Calculated properties

crystal & symmetry & theory & remark & m$_{e}$* [m_e] \\
\hline
Ba1 Ca1 O4 Sr2 & Cmmm & SCAN+rVV10 & - & 0.53 \\
Cd1 Hg4 Mg2 Se7 & R3m & mTASK & - & 0.09 \\
double perovskite Ca$_{2}$LaTaO$_{6}$ & - & optB86b-vdW & - & 1.20 \\
Mg2 O8 P2 Sr1 & R$\bar{3}$ & MGGAC & - & 0.44 \\
ReAlSn & I4mm & GGA-PBEsol & doubtful: the gap is so narrow that the bands may be inverted & 0.39 \\
Cl2 Ga1 I3 Na4 & Cm & GGA-PBEsol & doubtful & 0.70 \\
Cu4 K2 Li1 Na1 Se4 & C2/m & rMS-RPBEl & - & 0.08 \\
TiMnRhGe & F-43m & r²SCAN & - & 3.03 \\
CsYIn2I2Br4 & P1 & r²SCAN & - & 0.65 \\
ordered SrSe$_{0.25}$Te$_{0.75}$ & Cmmm & LDA & doubtful & 0.32 \\
Li1 Sb1 Sr1 & P4/nmm & LMBJ & doubtful & 0.57 \\
Sc2InYN4 & P4mm & LDA & doubtful: the gap is so narrow that the bands may be inverted & 0.22 \\
F8 Si1 Sr2 & C2/m & r2SCAN+D4 & - & 0.57 \\
Cu3 P1 Se4 & I$\bar{4}$2m & HSE & doubtful & 0.15 \\
Sc2 Se3 & P$\bar{3}$m1 & r2SCAN+D3(BJ) & - & 0.59 \\
Zn3InAlSe3S3 & P1 & GGA-PBEsol & - & 0.17 \\